Calculated properties

Crystal & Symmetry & Case & Theory & Remark & Electron work function [eV] \\
\hline
Nb₂Cr₂CN & P2₁/m, no. 11 & (010) surface, d_slab = 9.1 Å & HSE06 & doubtful: this k-mesh is coarse for a metal & 3.7 \\
ZrSnS₂Se₂ & Pm, no. 6 & 2D slab, thickness of 2 layers & rev-vdW-DF2 & doubtful & 6.2 \\
K & - & (0001)-oriented film, t ≈ 8 Å, outermost K atoms replaced with Cs & PBE+SOC & - & 2.1 \\
L10 PtZn & - & (110) surface, d_slab = 8.1 Å & PBE & - & 4.7 \\
Mn₂CoPd & P4/mmm, no. 123 & (110) surface, d_slab = 6.2 Å & vdW-DF2 & - & 4.5 \\
Mg₃Sn & - & (0001)-oriented film, thickness: approx. 10 Å & LDA & - & 3.8 \\
MgAlB₄ & Immm, no. 71 & (100) surface, d_slab = 9.1 Å & PBEsol & - & 4.7 \\
Fe₃C & - & (100)-oriented film, thickness: approx. 8 Å & revPBE & - & 3.5 \\
Co & - & (0001)-oriented film, t ≈ 14 Å, outermost Co atoms replaced with Ir & WC & - & 5.7 \\
GaAl & Cmmm & (100) surface, 6.1 Å film & PBEsol & - & 4.5 \\
ordered Ta₀.₇₅Nb₀.₂₅C & C2/m, no. 12 & (010) surface, d_slab = 7.9 Å & r²SCAN & - & 3.9 \\
PdNiAgIn₂ & P3m1, no. 156 & (11-20) surface, d_slab = 8.7 Å & PBEsol & - & 4.4 \\
ordered In₀.₅Ga₀.₅S₀.₅Se₀.₅ & - & Mg-for-In substitution (Mg_In) in a sheet, 1/9 substitution & BLYP+D3 & doubtful & 5.4 \\
LuHf₂Zr & P-6m2, no. 187 & (11-20) surface, d_slab = 9.7 Å & PBEsol & - & 3.1 \\
La₂BiO₂ & I4/mmm, no. 139 & (101) surface, d_slab = 11.6 Å & PBEsol & - & 1.7 \\
Be2YTaSi2 & P-3m1 & (11-20) surface, 5.6 Å film & PBEsol & - & 4.4 \\